First-principles data

[r2SCAN+rVV10 with HSE06 band edges] Al₂SbAs (No. 115), Bi substituting for As (BiAs), ordered alloy, chemical potentials referenced to the elemental phases (remark: not checked against measurements): formation energy with Fermi level in mid gap = 1.24 eV, most stable charge with Fermi level in mid gap = 0.00 e
[binary-encounter-Bethe (BEB) theory on G0W0 levels//ωB97X-D3(BJ)] gaseous Pt(OH)(hfac), name: (hexafluoroacetylacetonato)(hydroxo)platinum (remark: not checked against measurements): total electron-impact ionization cross section at 10 eV = 0.0909 Å², total electron-impact ionization cross section at 12 eV = 0.870 Å², total electron-impact ionization cross section at 15 eV = 2.57 Å², total electron-impact ionization cross section at 20 eV = 6.58 Å², total electron-impact ionization cross section at 30 eV = 14.3 Å², total electron-impact ionization cross section at 50 eV = 22.4 Å²
[r2SCAN meta-GGA] amorphous indium gallium oxide with an atomic In:Ga ratio of 1:1, O atom (bonded to 1 In and 2 Ga; 2.91 Å from the defect) at an O vacancy holding two H (charge +2; as one H on metal and a hydroxyl; the missing O was bonded to 2 In and 1 Ga; nearest metals Ga at 1.8 Å, In at 2.3 Å, In at 2.9 Å, In at 3.7 Å and Ga at 3.7 Å) (remark: not checked against measurements; a learned potential made the glass; without the cell's charged background, about 0.2 eV higher per unit of positive charge; with the core hole its sign may differ): initial-state O 1s binding-energy shift (relative to its element's mean in the defect-free film) = 0.08 eV, initial-state O 1s binding-energy shift (relative to the same atom without the defect) = 0.05 eV
[rev-vdW-DF2//r2SCAN+rVV10] Si0.5Ge0.5(100)-(2×1), with one Cl on each dimer atom, etch step (*Ge)2(*GeCl)SiCl + Cl(g) → (*Ge)(*GeCl)SiCl2 + *Ge• (Cl• breaking the Si-Ge back bond, from the Si side), at a site where one Si atom starts bonded to Cl at 2.04, Ge at 2.38, Ge at 2.39, Ge at 2.46 Å, 1.22 nm² cell (remark: r2SCAN+rVV10 missed its lab check on barriers; one random arrangement of the alloy; semilocal DFT tends to lower or remove radicals' barriers; the saddle may be that of another motion; without the halogen atom's spin-orbit coupling): transition-state energy (relative to the separated reactants) = -0.41 eV
[r2SCAN ΔSCF] amorphous oxide with a metal composition of In:Ga:Zn = 1:4:1, O atom (neighbours Ga at 1.97 Å (which has 4 O), Zn at 2.00 Å (5 O), Ga at 2.04 Å (5 O), In at 2.16 Å (6 O); H at 2.25 Å; 2.25 Å from the defect) at interstitial H (charge -1; as H on metal; nearest metals Ga at 1.6 Å, Ga at 1.8 Å, Zn at 2.8 Å, Ga at 3.1 Å and In at 3.2 Å) (remark: not checked against measurements; a learned potential made the glass; usually not the lowest form at this charge; without the cell's charged background, about 0.2 eV higher per unit of positive charge): core-level O 1s binding-energy shift (relative to its element's mean in the defect-free film) = -0.35 eV
[r2SCAN with semicore states] amorphous indium gallium oxide with an atomic In:Ga ratio of 1:2, O atom (bonded to 2 In and 1 Ga at 1.88 to 2.11 Å), pristine structure from quench run 7 (remark: such values missed their lab check; a learned potential made the glass): quadrupole coupling C_Q of ¹⁷O = 3.94 MHz
[HSE06 hybrid DFT] Zn2SnO4 (P4122), Mo on Zn's site, on the 4a site with 6 O neighbours at a mean 2.13 Å, with the pure elements as reservoirs (remark: a lower state may be missing; a hybrid suits this metal reservoir poorly; not checked against measurements): formation energy with Fermi level in mid gap = -1.37 eV, most stable charge with Fermi level in mid gap = 2 e, formation energy with Fermi level at valence band top (charge +4) = -6.71 eV, formation energy with Fermi level at valence band top (charge +3) = -6.11 eV, formation energy with Fermi level at valence band top (charge +2) = -4.68 eV, formation energy with Fermi level at valence band top (charge +1) = -2.40 eV
[r2SCAN meta-GGA] amorphous gallium zinc oxide with an atomic Ga:Zn ratio of 1:2, Zn atom (bonded to 4 O; 3.67 Å from the defect) at an O vacancy holding one H (charge -1; as H on metal; the missing O was bonded to 3 Ga; nearest metals Ga at 1.5 Å, Ga at 1.9 Å, Ga at 2.0 Å, Zn at 2.5 Å and Zn at 3.4 Å) (remark: such values missed their lab check; a learned potential made the glass; it may ionize in a larger cell; metals trap two of the electrons, and in HSE06 such forms are almost never as stable as charge +1): quadrupole coupling C_Q of ⁶⁷Zn = 18.7 MHz, field-gradient asymmetry η = 0.32
[HSE06 hybrid DFT] HfZrO4 (Pc), Al on Hf's site next to W on Hf's site, polar orthorhombic phase, Hf and Zr in alternate (001) planes, charge -1, spin 1, about C1 symmetry, nucleus: Zr with 7 O at 2.09 to 2.29 Å, 3.38 Å from the atom with the most spin (remark: hardly checked against measurements for such a metal; the isotropic part lacks core polarization): axial ⁹¹Zr hyperfine coupling b (A∥ = a + 2b) = -0.54 MHz
[LAK on r2SCAN geometries] amorphous Ga-Zn oxide (Ga:Zn = 1:5), O atom (bonded to 4 Zn at 1.87 to 2.12 Å), defect-free, quenched sample 6 (remark: such values missed their lab check; a learned potential made the glass): quadrupole coupling C_Q of ¹⁷O = 2.44 MHz
[HSE06 hybrid DFT] monoclinic hafnium(IV) oxide, Ca substituting for Hf (CaHf), charge -1, spin 1/2, about C1 symmetry, nucleus: O with 2 Hf at 2.09 to 2.20 Å and 1 Ca at 2.28 Å, with the most spin (remark: this charge is never the stable one): net p spin on the atom (in its PAW sphere) = 0.667 electrons
[r2SCAN with HSE06 band edges] AlInP₂ (No. 115), La substituting for Al (LaAl), each chemical potential set to the energy per atom of the pure element (remark: not converged with the cell's size; not checked against measurements): formation energy with Fermi level in mid gap = -0.04 eV, most stable charge with Fermi level in mid gap = 0.00 e
[LAK on r2SCAN geometries] amorphous oxide with a metal composition of In:Ga:Zn = 5:1:6, O atom (bonded to 1 In and 3 Zn; 3.12 Å from the defect) at interstitial H (charge -1; as a hydroxyl; nearest metals Zn at 2.2 Å, Zn at 2.4 Å, In at 2.5 Å, Zn at 2.7 Å and In at 2.7 Å) (remark: such values missed their lab check; a learned potential made the glass; it may ionize in a larger cell; metals trap two of the electrons, and in HSE06 such forms are almost never as stable as charge +1): quadrupole coupling C_Q of ¹⁷O = 1.07 MHz
[GGA-PBEsol] Al/V(110), single adatom at a close-packed step (remark: the same calculation in r2SCAN+rVV10 missed its lab check on barriers): hopping barrier on the upper terrace = 0.097 eV, hopping barrier along the step's foot = 0.249 eV, barrier for descending the step by a hop, from its upper edge = 1.022 eV, Ehrlich-Schwoebel barrier by a hop (descent saddle less terrace saddle) = 0.887 eV, barrier for descending the step by exchange, from its upper edge = 0.178 eV, Ehrlich-Schwoebel barrier by exchange (descent saddle less terrace saddle) = 0.044 eV
[r2SCAN with half a core hole] amorphous indium gallium oxide with an atomic In:Ga ratio of 1:5, O atom (neighbours Ga at 1.88 Å (which has 5 O), Ga at 1.88 Å (5 O), Ga at 1.97 Å (5 O)), defect-free, melt-quenched sample 4, broadened by 1 eV, energy scale aligned to the experimental peak of ZnO (remark: such values missed their lab check; a learned potential made the glass): onset of the O K-edge absorption (where the cross-section reaches 0.25 Mb) = 532.73 eV, centroid of the O K-edge absorption (over 528 to 548 eV) = 539.44 eV, peak energy of the O K-edge absorption (1st of 3 peaks) = 535.5 eV, peak energy of the O K-edge absorption (2nd of 3 peaks) = 539.8 eV, peak energy of the O K-edge absorption (3rd of 3 peaks) = 543.7 eV
[ωB97M-V/C-PCM//B3LYP-D4] aqueous reaction H3PO4 + Zn(OH)(TeH)(H2O)2 → Zn(OH)(OP(O)(OH)2)(H2O)2 + TeH2, 1 M undissociated species in pure water, implicit solvent only (remark: checked against only a few measurements): Gibbs energy of reaction at 25 °C = 21.0 kJ/mol
[r2SCAN meta-GGA] amorphous oxide with a metal composition of In:Ga:Zn = 1:2:1, O atom (bonded to 2 In and 2 Ga; 2.42 Å from the defect) at an O vacancy (charge +2; the missing O was bonded to 2 Ga and 2 Zn; nearest metals Ga at 2.1 Å, Zn at 2.2 Å, Zn at 2.5 Å, Ga at 2.6 Å and Ga at 3.4 Å) (remark: such values missed their lab check; a learned potential made the glass): quadrupole coupling C_Q of ¹⁷O = -3.48 MHz, field-gradient asymmetry η = 0.86
[HSE06 (partly with r2SCAN force constants) + T-matrix and Boltzmann transport] gallium monophosphide, B interstitial (Bᵢ), charge state +1, free-carrier scattering neglected, defect concentration 1 × 10²⁰ cm⁻³ (remark: the same calculation in r2SCAN missed its lab check on dopants that give free carriers; the defect's scattering is probably a little low; from a small supercell, whose images affect the defect strongly): lattice thermal conductivity at 300 K (with only the defect's force-constant change, as if it had no mass) = 30.3 W/(m K)
[HSE06 hybrid DFT] interstitial B near the Si₄O₅N₂/Si(001) interface, 0.5 Å into the amorphous Si4O5N2 from interface 2, bonded to 1 O + 2 Si at charge +1, bonded to 1 N + 1 O + 1 Si at charge -1 (remark: one site in one model; includes a wider rearrangement of the stack; its depth differs with its charge; this method missed its lab check; includes rebonding): mass-weighted displacement ΔQ between the charge states (+1/-1) = 13.2 amu^½ Å
[HSE06 on r2SCAN+rVV10 geometries] tetragonal (P42/nmc) Hf0.75Zr0.25O2 with La on 12.5% of the cation sites and compensating vacancies on 3.12% of the O sites, stress-free, one quasi-random Hf21Zr7La4O62 cell (remark: the same calculation in r2SCAN+rVV10 missed its lab check; the tetragonal cell is distorted, and is tetragonal only on average; nearer to cubic than to tetragonal): energy relative to the polar Pca21 phase = -20.6 meV per formula unit
[PBE0-D3(BJ)//ωB97X-D3(BJ)] reactant complex of the gas-phase reaction Hf(CH3O)3Cp + Si(OH)3(Si(OH)3) → Hf(Si(OH)3)(CH3O)2Cp + Si(OH)3(OCH3), singlet; second reactant: a molecular model of an oxygen vacancy, which is an Si-Si bond; surface modeled: silica (remark: not checked against measurements): enthalpy at 298 K relative to the separated reactants = -66.0 kJ/mol
[r2SCAN+rVV10] (001)-oriented polar orthorhombic Hf₀.₅Zr₀.₅O₂ (space group Pca2_1) between short-circuited (110)-oriented niobium electrodes, 8 cation planes thick, ordered alloy, bcc Nb strained to fit the film, abrupt single-domain model, polarization counted from cubic fluorite, polarized from bottom to top, with one O moved from the film's outermost layer into the electrode at the bottom interface, one per 79 Å², neutral cell, planes counted from the interface that the polarization points away from (remark: not checked against measurements): defect-induced band shift relative to the Fermi level in cation plane 7 = -0.01 eV, defect-induced band shift relative to the Fermi level in cation plane 8 = 0.00 eV
[r2SCAN-D4//ωB97X-D3(BJ)] gas-phase ion-pair formation e⁻ + MnCp(CO)2(NCMe) → Mn(CO)2(NCMe)⁺ (rearranged) + Cp⁻ + e⁻, NCMe: acetonitrile (remark: not checked against measurements): thermochemical threshold energy at 0 K = 8.36 eV
[GGA-PBEsol] magnesium monoxide, He diffusing interstitially, path: the lowest for long-range travel, charge 0 (remark: not checked against measurements): lowest principal value of the saddle's elastic dipole less the ground state's orientation average (positive if it expands the crystal) = -5.6 eV, middle principal value of the saddle's elastic dipole less the ground state's orientation average (positive if it expands the crystal) = 4.2 eV, highest principal value of the saddle's elastic dipole less the ground state's orientation average (positive if it expands the crystal) = 11.2 eV
[DFT-LDA] α-In₂Se₃-type Al₂Te₃ monolayer, in a form with sixfold metals and the middle anion off-centre, on its own relaxed lattice (remark: not checked against measurements; the gap closes away from the polar form, so it's sensitive to the k-mesh): energy relative to the polar form = -0.51 meV per 5-atom cell
[r2SCAN meta-GGA] amorphous oxide with a metal composition of In:Ga:Zn = 2:1:3, O atom (bonded to 2 In, 1 Ga and 1 Zn; to 3 In and 1 Zn without the defect; 2.48 Å from the defect) at interstitial H (charge -1; as a hydroxyl; nearest metals Zn at 2.5 Å, In at 2.7 Å, Zn at 2.7 Å, Zn at 2.8 Å and In at 3.1 Å) (remark: such values missed their lab check; a learned potential made the glass; metals trap two of the electrons, and in HSE06 such forms are almost never as stable as charge +1; includes a lasting rearrangement of the glass): quadrupole coupling C_Q of ¹⁷O = -1.66 MHz, field-gradient asymmetry η = 0.54
[HSE06 on r2SCAN geometries] excess Be atom dissolved in fluorosilicate glass (SiOF) at 7% F, q = +2, midgap Fermi level, mean over the most stable site in each supercell (remark: not checked against measurements; the glass is a bond-switching model): solution energy (against a free Be atom) = -2.77 eV
[DFT-LDA] polar orthorhombic (Pca21) ZrO2 with Sr on 3.12% of the cation sites, compensating vacancies on 1.56% of the O sites and uncompensated vacancies on 3.12% of the O sites, stress-free, one quasi-random Zr31SrO61 cell (remark: not checked against measurements): theoretical band gap (counting any defect levels) = 1.20 eV
[r2SCAN meta-GGA] Al₃Ru₂ (No. 139), B interstitial (Bᵢ), lowest-energy site, B coordinated by 2 Al and 4 Ru, B from B₂H₆ with H₂ as by-product (remark: not checked against measurements): solution energy (without zero-point energy) = 1.14 eV, solution energy (with zero-point energy) = 0.82 eV
[rev-vdW-DF2 with HSE06 band edges] Zn₇MgSe₈ (No. 216), Hf substituting for Mg (HfMg), ordered alloy, chemical potentials referenced to the elemental phases (remark: not checked against measurements): formation energy with Fermi level in mid gap = 1.17 eV, most stable charge with Fermi level in mid gap = 2 e
[HSE06 on r2SCAN geometries] bare In₀.₅Ga₀.₅As(110) surface, recoil ejection of Ga from the surface, 25° off-normal (outward) kick at a random open azimuth on the Ga atom 0.84 Å under the highest atom, 3-fold Ga-As bonded to the surface, 1.46 nm² surface cell at 0 K (remark: not checked against measurements): frozen-atom removal energy (to take neutral Ga far away with every atom frozen) = 5.82 eV
[ωB97X-D3(BJ)] the reactant complex of the gas-phase protolysis HfCl4 + CH3CH2OH → Hf(CH3CH2O)Cl3 + HCl, singlet: H-Cl distance (bond that the reaction forms) = 2.64 Å, H-Cl Mayer bond order (bond that the reaction forms) = 0.02